First-principles data

* Cu3Au3Sn2 in P-6m2: MACE-MPA-0 (machine-learned potential) K0 89 GPa